Computed values

PBEsol on HSE06 geometries gives the Si-C pair (SiAl–CO) in sapphire (alumina) (+2 charge state, S = 1/2, symmetry close to C1) a total spin population on the Al atoms of 0.10 electrons, a total spin population on the C atoms of 0.64 electrons, a total spin population on the O atoms of 0.26 electrons and a total spin population on the Si atoms of 0.00 electrons.
HISS gives H interstitial in the interfacial region of amorphous SiO2 on the (010) surface of β-Ga2O3 (0.0 Å into the β-Ga2O3 from interface 2, bonded to 1 O at charge +1, bonded to 1 Ga at charge -1) (remark: one site in one model; shallow levels aren't counted) a stable charge state q for EF at valence-band maximum of β-Ga2O3 of 1 e and a favored defect charge state with the Fermi level at EC of β-Ga2O3 of -1 e.
RPBE-D3//r²SCAN+rVV10 predicts that clean GaN(10-10) with adsorbed N2O (adsorbed as the whole molecule, 1.01 per square nanometre) (remark: not checked against measurements) has an adsorption energy (negative if bound) of -0.73 eV.
r²SCAN+rVV10 gives the band of the bend of OH bonded to Hf and Si (the lower in wavenumber of 2 such; one mode per cell) at the reacting site before the step Hf-O-H* + GaMe3 → Hf-O-GaMe2* + CH4 (earlier: HfCl4 binds at O-H and loses Cl as HCl, then H2O replaces the grafted group's Cl with OH, releasing HCl (three times)) on OH-terminated α-cristobalite SiO2(101) with 4.9 single Si-OH groups per nm² (lateral cell size 1.6 nm²) (remark: less sure, as it couples to atoms that were held) a weight of the assigned motion in the band of 63 %.
PBEsol on r²SCAN+rVV10 geometries predicts that a free-standing HfO2 slab (parent phase: polar orthorhombic Pca21, orientation: (001), cation layers: 6) (polar axis c, 1×2 cell, with 2 × (OH⁻ added on the positive face and H⁺ added on the negative face), doped with 1 N for O and 1 F for O per 52 Å² cell, dopants in the outermost cation layer at the polarization's positive face) (remark: not checked against measurements; includes a lasting rearrangement of the host) has a N substitution energy, HF and NH3 consumed and H2O produced of 0.210 eV per N.
r²SCAN+rVV10 on r²SCAN geometries predicts that (111) cleavage with Hf replacing Ir atoms at the fracture plane in iridium (Fm-3m, no. 225) (1 Hf per 4 primitive in-plane unit cells (planar density 3.91 × 10¹⁴ cm⁻²), electrically neutral cell, fracture plane between layers initially 2.22 Å apart) (remark: not checked against measurements) has a change in rigid work of separation per Hf atom relative to the pure crystal of 0.13 eV, a σ_max of the rigid traction–separation curve (estimated at the r²SCAN peak position) of 43.6 GPa and a relative change in cohesive strength vs. the pure crystal (estimated at the r2SCAN peak-stress separation) of -3.4 %.
RPBE gives a single Ta adatom on Ru(0001) with both in-plane lattice constants reduced by 3% (remark: the same calculation in r2SCAN+rVV10 missed its lab check on metal adatoms) an atomic adsorption energy with respect to the isolated atom (negative means binding) of -6.984 eV.
r²SCAN on HSE06 geometries gives Ca on Zr's site next to interstitial H in monoclinic ZrO2 (P21/c) (charge 0, spin 1/2, about C1 symmetry, nucleus: O with 3 Zr at 2.11 to 2.17 Å and 1 O at 2.30 Å, 2.3 Å from the atom with the most spin) (remark: this charge is never the stable one; in a test radical the isotropic part was over 25% off the all-electron value) a Fermi contact hyperfine coupling a_iso of ¹⁷O of -66.6 MHz and an anisotropic part b of the ¹⁷O hyperfine interaction (A∥ = a_iso + 2b) of -52.8 MHz.